Simulation summary

According to PBEsol ΔSCF on r2SCAN+rVV10 geometries, a C atom (bonded to 3 H and C) of intact adsorbed BuSH on bare Ru(0001) (coverage 0.99 per nm²) (remark: not checked against measurements; at best metastable, as a reacted form is lower; the hole is probably overscreened in this small cell) has a core-level C 1s binding-energy shift (relative to C bonded to 3 H and C in gaseous BuSH, after adding the adsorbate-free surface's work function) of -0.83 eV. At the PBEsol ΔSCF on r2SCAN+rVV10 geometries level, a C atom (in C2H4; bonded to 2 H and C, and to C of the surface) of reacted C2H4 (turned into C3H7 (with CH3 from the slab, on Si)) on CH₃-functionalized a-SiO₂ with 4.1 Si-CH₃ sites per nm² (coverage 0.69 per nm²) (remark: not checked against measurements; one small patch, and a learned potential made the glass; other products may be lower) shows a core-level C 1s binding-energy shift (relative to C bonded to 2 H and C in gaseous C2H4) of -1.10 eV.